Ge3Si7VW4 [Cm, monoclinic], neutral v(Si) defect (site 6 of 7), pure-element reservoirs, 30-atom supercell by DFT-PBEsol => defect formation energy 2.88 eV
Ca2PtZn [Amm2, orthorhombic] by DFT-PBEsol => density of states within about 0.2 eV of the Fermi level 0.564 states/eV per atom, mean Fermi velocity 4.876 10⁵ m/s